First-principles data

## Rb2Se2Te (Cmc2_1)
r2SCAN+rVV10 shifted to the HSE06 gap results
direct absorption coefficient at 589 nm: 12 per μm

## AgCuMgF6 (P-31c)
r2SCAN shifted to the HSE06 gap results
direct absorption coefficient at 589 nm: 0.00 per μm
photovoltaic efficiency limit of a 0.5 μm film from direct optical transitions: 25.6 %